Simulation summary

formula & space group & system & functional & result \\
\hline
BaSrZnF6 & Imm2 & - & GGA-PBEsol & theoretical direct band gap 4.941 eV \\
Pb7Sn3 & C2/m & -1% biaxial strain in the (001) plane & PET-OMAD-S (machine-learned potential) & minimum optical phonon frequency ω$_{min}$ at the Γ point (imaginary modes negative) 25.13 cm⁻¹ \\
Mg3Pd6Ag2Au & C2/m & - & HSE06 & theoretical energy band gap 0.00 eV \\
Sr$_{3}$PdAs$_{4}$ & Immm, no. 71 & (001) biaxial strain, ε = +1.2% & HSE06 & volume 27.7 Å^3/atom \\